Simulation summary

Crystal, Space group, System, Functional, Result
BeCd3N2O, P4/mmm, -, SCAN, density of states within about 0.2 eV of the Fermi level 0.081 states/eV per atom
GaYH6, R-3m, +1% biaxial strain parallel to (0001), LDA, density of states within about 0.2 eV of the Fermi level 0.103 states/eV per atom
PdIr3, R-3m, -, LDA, density of states within about 0.2 eV of the Fermi level 1.069 states/eV per atom; mean Fermi velocity 4.934 10⁵ m/s
Sc2PtAg, P4/mmm, on the lattice of Sc2NiAg, r²SCAN, density of states within about 0.2 eV of the Fermi level 0.639 states/eV per atom; mean Fermi velocity 5.330 10⁵ m/s
IrRu7, Cmm2, -, HISS, density of states within about 0.2 eV of the Fermi level 0.633 states/eV per atom
Pd3Si2, R-3m, -2.4% biaxial strain parallel to (0001), LDA, density of states within about 0.2 eV of the Fermi level 0.463 states/eV per atom
WTaS2Se2, P3m1, +3% biaxial strain parallel to (0001), r2SCAN+D3(BJ), "density of states within about 0.2 eV of the Fermi level 0.442 states/eV per atom; energy relative to the unstrained cell 27.53 meV/atom; mean in-plane stress, positive in tension 7.023 GPa"
GaLa2Te, P4/mmm, -, LDA, density of states within about 0.2 eV of the Fermi level 0.755 states/eV per atom; mean Fermi velocity 3.283 10⁵ m/s